First-principles data

* LiScO2 (lithium scandate) [R-3m, rhombohedral]: HSE calculated smallest direct band-gap energy E_g,dir 6.52 eV
* YInSe2 (yttrium indium selenide) [R-3m, rhombohedral]: r2SCAN+rVV10 (remark: the crystal is unstable) reaction energy ΔE_rxn for decomposition releasing Se(s) 1.04 eV per Se atom
* Tl2GeS3 [P-1, triclinic]: HSE06, with r2SCAN's spin-orbit correction calculated energy gap of the cell's light-absorbing material 2.13 eV [experiment: band gap 2.3 eV]
* beta-TeI [C2/m], scheme: MBD, parts: chains: HSE06+TS interchain binding energy (HSE06+TS) 178 meV/Å
* pyrochlore Lu2V2O7 [Fd-3m]: derived from the RPA on the spins' coupling (on r2SCAN+U's orbitals) (remark: too small to rank the orders) E_FM − E_AFM for the lowest antiparallel configuration (RPA) -4 meV per magnetic atom
* SrCa3Pt intermetallic [Cmmm, orthorhombic], (010) surface: r²SCAN surface formation energy 0.4 J/m2
* rock-salt lanthanum antimonide: RPA on RPBE's orbitals, for r2SCAN's lowest face E_surf (RPA) 0.67 J/m2
* MnCr2O8 (manganese chromium oxide) [P-3, trigonal]: r2SCAN+rVV10 (remark: the magnetic order is undecided) max. atomic moment 2.39 μ_B, μ_0M_s 0.25 T, energy of the lowest non-ferromagnetic order relative to the ferromagnetic state 0.0 meV per magnetic atom